Task: estimate the DFT (r2SCAN) result for trigonal Y3Ag2Ga (P-3m1).
Answer: L* value 73, CIELAB a* (+ red, − green) 2, b* coordinate in CIELAB colour space 3 and C* 3

Task: estimate the hybrid DFT (HSE06) result for monoclinic Na2TcCl2F4 (C2/m).
Answer: calculated band-gap energy 3.30 eV

Task: estimate the r2SCAN+rVV10 result for triclinic C14H14CuN2O6 (P-1).
Answer: effective density of states at the valence band edge at 300 K 2.6e+20 cm^-3, separation of the two highest valence bands in the VBM spin channel 0.38 eV and magnitude of the VBM offset between spin channels 0.38 eV

Q: What does DFT (r2SCAN) give for tetragonal VFe4Pt5 (P4/mmm)?
A: The stiffness matrix element C11 is 429 GPa, the stiffness matrix element C12 is 83.5 GPa, the stiffness matrix element C13 is 166 GPa, the stiffness matrix element C33 is 337 GPa, the stiffness matrix element C44 is 112 GPa and the stiffness matrix element C66 is 54.3 GPa.

Q: What does r2SCAN+rVV10 give for tetragonal AgAu2GaTe4 (I-42m)?
A: The n(Ag 4d) per atom summed over filled states is 9.8, the centroid of the occupied Ag 4d PDOS (E_F = 0) is -4.33 eV, the n(Au 5d) per atom summed over filled states is 9.7, the centroid of the occupied Au 5d PDOS (E_F = 0) is -4.20 eV, the n(Ga 4s) per atom summed over filled states is 1.2 and the centroid of the occupied Ga 4s PDOS (E_F = 0) is -7.17 eV.

Task: estimate the DFT (r2SCAN) result for MgTi2Co2Ir2Al (P-4m2).
Answer: product of resistivity and electron mean free path along the least favourable axis 19.7 ×10⁻¹⁶ Ω m²

Q: What does DFT (r2SCAN) give for tetragonal ScNbSi2O8 (I-4m2)?
A: The splitting of the top two valence bands is 0.23 eV.

Task: estimate the DFT (r2SCAN) result for Ti2WCu (Fm-3m).
Answer: interband contribution to ε_2 at 3 eV 23 and interband contribution to ε_2 at 5 eV 12

Q: What does r2SCAN+U give for Cu2VO4(OH) (P212121)?
A: The Neel temperature is 14 K, the mean-field critical temperature is 34 K, the Curie–Weiss θ is -12 K, the total magnon bandwidth W_mag is 25 meV, the maximum magnon velocity is 3.7 km/s and the lowest magnon velocity is 0.89 km/s.

Task: estimate the DFT (r2SCAN) result for Y6IrCu2 (Immm).
Answer: number of interstitial electrons per formula unit 0.35

Task: estimate the DFT (r2SCAN) result for orthorhombic CuNbS3 (Cmcm).
Answer: n(Cu 3d) per atom summed over filled states 9.7, centroid of the occupied Cu 3d PDOS (E_F = 0) -2.22 eV, n(Nb 4d) per atom summed over filled states 3.9, n(S 3p) per atom summed over filled states 4.5 and centroid of the occupied S 3p PDOS (E_F = 0) -4.13 eV

Q: What does DFT (r2SCAN) give for tetragonal La3Mn2N6 (I4/mmm)?
A: The interband contribution to ε_2 at 0.5 eV is 18, the interband contribution to ε_2 at 0.75 eV is 9.2, the interband contribution to ε_2 at 1 eV is 3.8, the interband contribution to ε_2 at 1.25 eV is 4.7, the interband contribution to ε_2 at 1.5 eV is 6.2 and the interband contribution to ε_2 at 2 eV is 7.7.

Task: estimate the DFT (r2SCAN) result for tetragonal CrCuAl2 (P4/mmm).
Answer: Cu quadrupolar coupling constant C_Q (absolute value) 26.5 MHz, highest nuclear quadrupole resonance frequency of copper 13.2 MHz, electric field gradient (EFG) V_zz at aluminum nuclei 1.47 ×10²¹ V/m², η of the EFG at Al 0.94, Al quadrupolar coupling constant C_Q (absolute value) 5.22 MHz and highest nuclear quadrupole resonance frequency of aluminum 1.40 MHz

Q: What does DFT (r2SCAN) give for Tb3Co2Ge4 (C2/m)?
A: The electric field gradient (EFG) V_zz at cobalt nuclei is 4.78 ×10²¹ V/m², the η of the EFG at Co is 0.86, the Co quadrupolar coupling constant C_Q (absolute value) is 48.6 MHz and the highest nuclear quadrupole resonance frequency of cobalt is 9.58 MHz.

Task: estimate the r2SCAN+rVV10 result for tetragonal YBiTe (P4/nmm).
Answer: electric field gradient (EFG) V_zz at yttrium nuclei -0.94 ×10²¹ V/m², η of the EFG at Y 0.00, electric field gradient (EFG) V_zz at bismuth nuclei -88.2 ×10²¹ V/m², η of the EFG at Bi 0.00, Bi quadrupolar coupling constant C_Q (absolute value) 900 MHz and highest nuclear quadrupole resonance frequency of bismuth 150 MHz

Q: What does DFT (r2SCAN) give for orthorhombic La3Cu4Ge4 (Immm)?
A: The interband contribution to ε_2 at 3 eV is 17 and the interband contribution to ε_2 at 5 eV is 9.7.